Calculated properties

According to HSE06 hybrid DFT, a missing gallium atom next to a sulfur substitutional on nitrogen (v_{Ga}–S_{N}) in hexagonal GaN (charge -1, spin 1/2, about C1 symmetry, nucleus: Ga with 3 N at 1.92 to 1.94 Å and 1 S at 2.27 Å, 5.27 Å from the atom with the most spin) (remark: the isotropic part lacks core polarization) has a ⁶⁹Ga principal hyperfine coupling constant (smallest in magnitude) of 8.84 MHz, a gallium-69 hyperfine parameter along the principal axis of second-strongest coupling of 8.93 MHz and a ⁶⁹Ga principal hyperfine coupling constant (largest in magnitude) of 16.9 MHz.